First-principles data

Task: estimate the r2SCAN + Landauer transport result for F in fcc Cu (at the Σ3 (111)[11̄0] coherent twin STGB) (occupying Cu lattice sites, 1.51 solutes per nm²) (remark: this method missed its lab check on pure metals' clean boundaries; the solute hardly binds there; the solute's site lies off the boundary plane; may not be converged).
Answer: ΔγGB (specific resistance change from the clean GB) 0.158 fΩ m², specific resistance 0.183 fΩ m², average electron reflection coefficient 17.0 % and Landauer conductance per unit area 0.9263 ×10¹⁵ S/m²

Q: What does rev-vdW-DF2 give for CH3N(C)CH2 adsorbed on Rh(111)?
A: The total net Bader charge summed over the adsorbate atoms is -0.27 e, the ΔΦ upon adsorption (1 adsorbate per 1.01 nm²) is -0.94 eV and the highest-frequency harmonic mode of the adsorbate is 3045 cm-1.

Q: What does harmonic transition-state theory on rev-vdW-DF2 give for the decomposition of surface-bound SiCl₂CH₂CHCH₂ to surface-bound CH₂CHCH₂ and SiCl₂ on silicon-terminated NiSi₂(111) (remark: this method missed its lab check on barriers)?
A: The log10(kf/s⁻¹) at 200 °C is 1.4, the log10(kf/s⁻¹) at 300 °C is 3.6, the log10(kf/s⁻¹) at 400 °C is 5.2 and the 300 °C reverse rate constant per site at unit coverages, log10(k/s⁻¹) is 7.7.

Task: estimate the ωB97X-D3(BJ) result for the gas-phase reaction Al(CH3)3 + Si(NH2)(OSiH3)3 → Al(CH3)2(NH2) + Si(CH3)(OSiH3)3 (second reactant: a molecular model of an amino group on oxide; surface modeled: silicon oxynitride).
Answer: r(Al–C) of the reacting bond in the first reactant 1.96 Å, MBO of the reacting Al–C bond in reactant 1 1.05, Al Hirshfeld charge (first reactant) 0.59 e, Si–N interatomic distance for the bond undergoing reaction in the second reactant 1.70 Å, MBO(Si–N) for the reacting bond in the second reactant 1.31 and second reactant's Hirshfeld charge on the reaction-site silicon atom 0.58 e

Task: estimate the HSE06 hybrid DFT result for substitutional N on the Se site in freestanding 2H-WSe₂ monolayer (remark: such sites, shapes and spins missed their lab check).
Answer: M_tot (spin only, q = +1) 0.0 μ_B, N–W bond length to the nearest neighbor (q = +1) 1.97 Å, q_Bader(N), charge state +1 -1.28 e, M_tot (spin only, q = 0) 1 μ_B, N–W bond length to the nearest neighbor (q = 0) 2.00 Å and q_Bader(N), charge state 0 -1.28 e

Q: What does r2SCAN+rVV10 give for fluorine substituted on the oxygen site at the 180° domain wall on (100) in ferroelectric Pca2_1 HfO₂ (with the tetragonal pattern reversed and the polar layers in register, charge +1, defect at (0.25, 0.75, 0.25) of the non-polar parent's cell, 3-fold O site, one defect per 51 Å² of wall) (remark: not checked against measurements; the wall slides freely from some places; uncorrected for its images' field, which can attract the wall)?
A: The E_bind (defect–wall, positive when attractive) is 0.296 eV.

Q: What does r2SCAN+rVV10 give for a C atom (in CHO2; bonded to H and 2 O) of reacted HCOOH (split into CHO2 (on Mg) and H (on O)) on clean MgO(100) slab (coverage 0.71 × 10¹⁴ cm⁻²) (remark: other products may be lower)?
A: The C–H bond length is 1.10 Å, the minimum bond distance r_min(C–O) is 1.25 Å, the maximum C–O bond length is 1.27 Å and the vertical distance above the highest heavy atom of the adsorbate-free surface is 2.7 Å.

Q: What does vdW-DF2 give for tricarbonyl(2,3-dimethylbutadiene)ruthenium adsorbed on W(110), with half a layer of O in threefold hollows (2×1) (coverage 0.88 × 10¹⁴ cm⁻², molecular state) (remark: not checked against measurements; at best metastable, as a reacted form is lower in r2SCAN+rVV10)?
A: The ΔE_ads (negative means binding) is 0.15 eV.

Q: What does r2SCAN meta-GGA give for an O atom (bonded to 1 In and 2 Ga; to 2 In and 1 Ga without the defect; 2.89 Å from the defect) at an O vacancy (charge 0; the missing O was bonded to 1 Ga and 2 Zn; nearest metals Ga at 1.4 Å, Zn at 1.8 Å, Zn at 1.9 Å, Ga at 2.9 Å and Ga at 3.0 Å) in a-InGaZnO₄ obtained at a quenching rate of 3 K ps⁻¹ (remark: such values missed their lab check; a learned potential made the glass; the sign means little, as η is near 1)?
A: The ¹⁷O QCC (C_Q) is -3.68 MHz and the asymmetry ηQ of the quadrupole coupling tensor is 0.95.

Task: estimate the r2SCAN meta-GGA result for Ti₂InN (P6₃/mmc) (structure optimized with r2SCAN).
Answer: a-axis ρ₀λ figure of merit in the constant-mean-free-path approximation 18.2 ×10⁻¹⁶ Ω m², resistivity–mean free path product for transport along c, constant-λ approximation 14.2 ×10⁻¹⁶ Ω m² and ρ0λ from the directionally averaged conductivity in the constant-mean-free-path approximation 16.7 ×10⁻¹⁶ Ω m²

Task: estimate the harmonic transition-state theory on optB88-vdW//rev-vdW-DF2 result for the reaction NiO(EtCp)* → Ni(EtCp)* + O* on Ni(111) (remark: the same calculation in rev-vdW-DF2 missed its lab check on barriers).
Answer: log10(kf/s⁻¹) at 200 °C 11.0, log10(kf/s⁻¹) at 300 °C 11.3, log10(kf/s⁻¹) at 400 °C 11.5 and 300 °C reverse rate constant per site at unit coverages, log10(k/s⁻¹) 9.8

Task: estimate the r2SCAN with HSE06 band edges result for the Cr interstitial (Crᵢ) in FeSi-type ruthenium monosilicide (remark: an unsure finite-size correction; a lower state may be missing; spin-orbit coupling matters here, and is left out; less sure for a partly filled d or f shell; a charge may not be stable; this method missed its lab check).
Answer: trap level Et − Ev (+4/+3) 0.04 eV and trap depth Ec − Et (+4/+3) 0.70 eV